Computed values

When the (0 0 1) facet of CsBF4 (Pnma) (11.5-Å-thick slab) is calculated with HSE06, the conduction band minimum below the vacuum level is 0.73 eV.
When the (0 1 0) facet of FrLi2As (Pmmn) (17.6-Å-thick slab) is calculated with r2SCAN, the conduction band minimum below the vacuum level is 1.80 eV.
We ran r2SCAN on the (0 1 0) facet of KAsF6 (C2/m) (11.5-Å-thick slab) and found that its conduction band minimum below the vacuum level is 3.30 eV.
When the (0 0 1) facet of Ca2FeN2 (C2/m) (16.9-Å-thick slab) is calculated with PBEsol (remark: not the ground state), the conduction band minimum below the vacuum level is 1.69 eV.
When the (0 1 0) facet of Hg3STe2 (Imm2) (13.4-Å-thick slab) is calculated with PBEsol, the conduction band minimum below the vacuum level is 4.72 eV.
We ran HISS on the (1 1 0) facet of Sr2Sn3O8 (C2/m) (16.7-Å-thick slab) and found that its conduction band minimum below the vacuum level is 2.65 eV.
We ran r2SCAN+rVV10 on the (0 0 1) facet of Ta3Zn2N (P4132) (5.2-Å-thick slab) and found that its conduction band minimum below the vacuum level is 3.93 eV.
When the (0 0 1) facet of NiV2O6 (C2/c) (5.3-Å-thick slab) is calculated with mBEEF, the conduction band minimum below the vacuum level is 6.74 eV.
When a 2D slab of Hf2Zr3S7Se3 (Cm) (layer count 2) is calculated with rev-vdW-DF2 (remark: doubtful), the conduction band minimum below the vacuum level is 5.48 eV.
We ran r2SCAN+rVV10 on a 2D slab of SiSbTe3 (R-3) (layer count 2) and found that its conduction band minimum below the vacuum level is 3.90 eV.
We ran r2SCAN+rVV10 on a sheet of PdPS (Pbcn) (1 layer) and found that its conduction band minimum below the vacuum level is 4.57 eV.
We ran HSE03+SOC on the (1 0 0) facet of La5PAs4 (Immm) (8.6-Å-thick slab) (remark: doubtful: this k-mesh is coarse for a metal) and found that its conduction band minimum below the vacuum level is 3.19 eV.